First-principles data

We ran r2SCAN+D3(BJ)-ATM+SOC on Hg<sub>3</sub>As<sub>2</sub>BrCl (P1) and found that its calculated band gap E<sub>g</sub> is 1.05 eV.
We ran rVV10 on Fe<sub>6</sub>Co<sub>4</sub>NiPt (C2/m) and found that its calculated band gap E<sub>g</sub> is 0.00 eV.
When K<sub>2</sub>AuCuSe<sub>2</sub> (C2/m) is calculated with GGA-PBEsol, the calculated band gap E<sub>g</sub> is 1.24 eV.
We ran optB88-vdW on MgPb<sub>2</sub>I<sub>6</sub> (C2/m) (uniaxially strained by +3% along [010]) and found that its calculated band gap E<sub>g</sub> is 2.46 eV.
In experiments on CuSeO3 (phase not stated), the band gap is 3.9 eV. We ran GGA-PBEsol on copper(II) selenite (CuSeO<sub>3</sub>) (P2<sub>1</sub>/m) and found that its calculated band gap E<sub>g</sub> is 0.00 eV.
When Ti<sub>3</sub>TaIr<sub>2</sub> (Cmmm) is calculated with HISS, the calculated band gap E<sub>g</sub> is 0.00 eV.
When Ca<sub>2</sub>Al<sub>3</sub> (Fdd2) is calculated with HSE, the calculated band gap E<sub>g</sub> is 0.00 eV.
We ran HISS on CdCN2 (I-42d) (+1.5% biaxial strain in the (100) plane) and found that its calculated band gap E<sub>g</sub> is 4.43 eV.
When Ca2OS (R-3m) is calculated with MGGAC, the calculated band gap E<sub>g</sub> is 3.08 eV.
We ran HSE03 on In<sub>2</sub>Al<sub>2</sub>N<sub>3</sub>P (Cm) (uniaxially strained by +1% along [001]) and found that its calculated band gap E<sub>g</sub> is 0.33 eV.
When Fe<sub>2</sub>Pd<sub>4</sub>CuPt (Cmmm) is calculated with HSE, the calculated band gap E<sub>g</sub> is 0.00 eV.
When W<sub>4</sub>ZnGeC<sub>2</sub> (P-6m2) is calculated with HSEsol, the calculated band gap E<sub>g</sub> is 0.00 eV.
We ran HSE on SrAgO2 (P4/mmm) (+1.6% uniaxial strain along [001]) and found that its calculated band gap E<sub>g</sub> is 0.00 eV.
When InAl<sub>3</sub>AsSb<sub>3</sub> (R3m) (in the InAl<sub>3</sub>PSb<sub>3</sub> lattice) is calculated with MS0, the calculated band gap E<sub>g</sub> is 0.80 eV.
We ran HSE on Ag4HClBr2 (P2/m) and found that its calculated band gap E<sub>g</sub> is 0.97 eV.
We ran r²SCAN on CdHgTe<sub>2</sub> (P-4m2) (periodic 4/4 multilayer) and found that its calculated band gap E<sub>g</sub> is 0.19 eV.
When Sc<sub>3</sub>AlSi<sub>2</sub> (Immm) (strained +1.12% in shear between [100] and [010]) is calculated with optPBE-vdW, the calculated band gap E<sub>g</sub> is 0.00 eV.
Measurements on unstrained BaNbNO2 (Pm-3m) find an optical gap of 1.82 eV (powder, 298 K, absorption onset, UV-Vis reflectance). When BaNbNO2 (P4mm) (on the lattice of SrNbNO2) is calculated with r²SCAN, the calculated band gap E<sub>g</sub> is 1.82 eV.
We ran HSE on Pb2Mg2S3Se (R-3m) and found that its calculated band gap E<sub>g</sub> is 0.84 eV.
When copper metavanadate (CuV<sub>2</sub>O<sub>6</sub>) (P-1) is calculated with GGA-PBEsol, the calculated band gap E<sub>g</sub> is 0.53 eV.
When MoAl<sub>7</sub> (P2/m) is calculated with HSE, the calculated band gap E<sub>g</sub> is 0.00 eV.
When Rb<sub>2</sub>TeO<sub>2</sub>F<sub>4</sub> (C2/m) is calculated with PBE0-1/3, the calculated band gap E<sub>g</sub> is 6.83 eV.
We ran r²SCAN on Sn<sub>3</sub>PbSi (R3m) (in the Sn<sub>3</sub>GeSi lattice) and found that its calculated band gap E<sub>g</sub> is 0.00 eV.
We ran HSE on In<sub>4</sub>PAsSb<sub>2</sub> (Pmm2) and found that its calculated band gap E<sub>g</sub> is 0.36 eV.